Simulation summary

Calculations on Fe8O9(OH)6 (space group C2) with derived from the RPA on the spins' coupling (on r2SCAN+U's orbitals) yield a lead of the best antiparallel order over parallel spins by the RPA of 183 meV per magnetic atom.
With derived from the RPA on the spins' coupling (on r2SCAN+U's orbitals), we obtain for (H3O)Fe2O(AsF6)4F (space group Pmc21) a lead of the best antiparallel order over parallel spins by the RPA of 202 meV per magnetic atom.
With derived from the RPA on the spins' coupling (on r2SCAN+U's orbitals), we obtain for LiV4OF15 (space group Amm2) a lead of the best antiparallel order over parallel spins by the RPA of 48 meV per magnetic atom.
With derived from the RPA on the spins' coupling (on r2SCAN+U's orbitals), we obtain for CaCr3O4 (space group Pm-3n) a lead of the best antiparallel order over parallel spins by the RPA of 354 meV per magnetic atom.
With derived from the RPA on the spins' coupling (on r2SCAN+U's orbitals), we obtain for Al3CrO6 (space group R32) a lead of the best antiparallel order over parallel spins by the RPA of 88 meV per magnetic atom.
Calculations on BeMnO3 (space group R-3) with derived from the RPA on the spins' coupling (on r2SCAN+U's orbitals) yield a lead of the best antiparallel order over parallel spins by the RPA of 27 meV per magnetic atom.
Calculations on Fe(CH6N3)2(SO4)2F (space group C2/c) with derived from the RPA on the spins' coupling (on r2SCAN+U's orbitals) yield a lead of the best antiparallel order over parallel spins by the RPA of 27 meV per magnetic atom.
Calculations on H4MnN2O4S (space group Pccn) with derived from the RPA on the spins' coupling (on r2SCAN+U's orbitals) (remark: too small to rank the orders) yield a lead of the best antiparallel order over parallel spins by the RPA of 3 meV per magnetic atom.